Calculations on an Ag interstitial defect in t-Te with DFT-HSE06 (remark: a lower state may be missing; this method missed its lab check) yield a highest stable charge of 1 e and a lowest stable charge of 0.00 e.
Calculations on interstitial Cl in ZrSiO4 (space group I41/amd) with DFT-HSE06 (remark: a lower state may be missing; a further charge may be stable; this method missed its lab check) yield a highest stable charge of 4 e.
With DFT-HSE06, we obtain for substitutional Ti in Ge (remark: a further charge may be stable; this method missed its lab check) a highest stable charge of 0.00 e and a lowest stable charge of -1 e.
With DD-RSH-CAM, we obtain for Ir on Mo's site in 2H-MoSe2 (space group P63/mmc) (remark: a further charge may be stable) a highest stable charge of 1 e.
With DFT-HSE06, we obtain for Fe on Be's site in wurtzite BeO (space group P63mc) (remark: a charge may not be stable; the carriers may be the host's own; this method missed its lab check) a highest stable charge of 2 e.
Calculations on a Li interstitial defect in rock-salt PbSe (space group Fm-3m, #225) with r²SCAN+rVV10 with HSE06 band edges (remark: a lower state may be missing; this method missed its lab check) yield a highest stable charge of 1 e and a lowest stable charge of 0.00 e.
With r²SCAN+rVV10 with HSE06 band edges, we obtain for substitutional Au on the Cd site in wurtzite CdSe (remark: a further charge may be stable; this method missed its lab check) a highest stable charge of 0.00 e and a lowest stable charge of -1 e.
Calculations on Sn on Mo's site in 2H-MoTe2 (space group P63/mmc) with DFT-HSE06 yield a highest stable charge of 1 e.